Simulation summary

Within r2SCAN+rVV10, O8 Sc1 Te2 V1 [P2₁/c] is found to have a K_0 of 50 GPa.